Simulation summary

* SiOCH, modeled as methylated amorphous SiO2 with 2.8 Si-CH3 and 1.4 OH per nm², reaction O-H* + Ru(chd)(CO)3 → O-Ru(CO)3(chd·H)* (Ru(chd)(CO)3 = tricarbonyl(1,3-cyclohexadiene)ruthenium), in-plane cell area 1.45 nm²: r2SCAN+rVV10 (remark: one patch of a glass that a learned potential made; the slab may have a lower form) QTAIM charge of the reacting O atom at the transition state -1.53 e, QTAIM charge of the reacting H atom at the transition state 0.17 e, QTAIM charge of the reacting Ru atom at the transition state 0.97 e, QTAIM charge of the reacting C atom at the transition state -0.12 e
* neutral Cl atom interacting with a neutral Ga atom in vacuum, classical trajectories on the repulsive branch of the lowest potential curve found, at the stated c.m. energy: scalar-relativistic PBE0 (remark: not checked against measurements) diffusion cross section at 100 eV 3.35 Å², diffusion cross section at 300 eV 1.94 Å², diffusion cross section at 1000 eV 1.01 Å², diffusion cross section at 3000 eV 0.482 Å²
* c-BAs, Fe at the B position, neutral charge state, 1 unpaired electron, defect concentration 1 × 10²⁰ cm⁻³: HSE06 (partly with r2SCAN force constants) + T-matrix and Boltzmann transport (remark: the same calculation in r2SCAN missed its lab check; leaves out scattering by the defect's spin or reorientation; rough, as its spin state depends on the k-points) lattice thermal conductivity at 300 K with a boundary scattering length of 20 nm 16.6 W/mK, lattice thermal conductivity at 300 K with a boundary scattering length of 100 nm 37.0 W/mK, lattice thermal conductivity at 300 K with a boundary scattering length of 1000 nm 55.7 W/mK
* aqueous cleavage of the Si-H bond of Si(OH)-H on an edge of a ten-atom cage cut from silicon and capped with H, as on a (100) face (a cluster model of silicon) by water, extra explicit H2O: 3, medium: pure water, mechanism: associative: LC-ωPBE-D3(BJ)/SMD//B3LYP-D4 (remark: this method missed its lab check) activation free energy at 25 °C (largest rise from the reactants or any earlier minimum) 104.5 kJ mol⁻¹, per-bond log10 TST rate (rate in s⁻¹) in water alone at T = 25 °C -5.5